Simulation summary

Cleavage fracture on a (111) plane decorated with Ag_Cu substitutional defects in Cu in No. 225 (4.52 Ag atoms/nm² (1 per 4 primitive surface cells), charge-neutral supercell, cleaved between atomic layers 2.06 Å apart) was studied in r²SCAN, where its rigid separation energy (rigidly separated, far apart) equals 2.836 J/m².